compound  symmetry  functional  result
hexagonal Ta4GaInC2  P-6m2  PET-OMat-S (machine-learned potential)  atomic volume 15.1 Å³ per atom
trigonal HgAlSeI  P3m1  BEEF-vdW  formation energy from the elements -0.62 eV atom⁻¹
orthorhombic Fe2CoPd  Cmmm  MS0  atomic volume 12.6 Å³ per atom
tetragonal Sn5C3  I-42m  PBEsol  shear modulus (VRH average) 51.38 GPa; Hill Young's modulus EH 130.3 GPa; elastic constant C11 148.3 GPa; elastic constant C12 66.14 GPa; elastic constant C13 70.85 GPa; elastic constant C33 129.8 GPa